DFT results

* Nb2CuC in P63/mmc: r²SCAN interband ε2 (3 eV) 19, interband ε2 (5 eV) 8.9
* K2LiMnH6 in P-3m1: r²SCAN energy above hull 0.0 meV/atom, cohesive energy 2.34 eV/atom, density 1.80 g/cm³
* La₃AcRu in C2/m, No. 12: r²SCAN field gradient Vzz (Ac) 17.6 ×10²¹ V/m², field gradient's asymmetry (Ac) 0.55, field gradient Vzz (Ru) -20.4 ×10²¹ V/m², field gradient's asymmetry (Ru) 0.24, quadrupole coupling size (Ru) 227 MHz, highest NQR line (Ru) 67.4 MHz
* C₂₀H₁₄N₆PdS₄ in P-1, No. 2: r²SCAN+rVV10 electron density of states mass 6.5 m_e, effective density of conduction states at 300 K 4.2e+20 per cm³, distance to the next conduction band 0.89 eV, hole mass 7.5 m_e, hole density of states mass 5.1 m_e, effective density of valence states at 300 K 2.9e+20 per cm³